Calculations on Sc substituting for Pt in Pt2Sn3 (space group P63/mmc) (8.33% Sc) with optB88-vdW yield a DOS near EF (about ±0.4 eV) of 0.425 states/eV per atom.

Calculations on Nb substituting for Ta (site 3 of 5) in Ta5Ti3C8 (space group R3m) (20% Nb) with DFT (PBEsol) yield a DOS near EF (about ±0.4 eV) of 0.293 states/eV per atom.

Calculations on the point defect Ga_B in Sc2Ni6B (space group Fm-3m, No. 225) (1 in every 4 substituted) with HSE06 hybrid DFT (remark: doubtful: the average over energy may be far from the value at the Fermi level itself, and can even change the other way) yield a DOS near EF (about ±0.4 eV) of 0.404 states/eV per atom.

Calculations on the neutral point defect V_Se (4-fold site) in Cr3Se4 (space group P-1, No. 2) (28 atoms per supercell) with DFT (PBEsol) yield a DOS near EF (about ±0.4 eV) of 0.477 states/eV per atom, a spin polarization near EF of -0.77 %, a net magnetic moment of the simulation cell (spin only) of 0.133 Bohr magnetons and a largest on-site spin moment of 2.985 Bohr magnetons.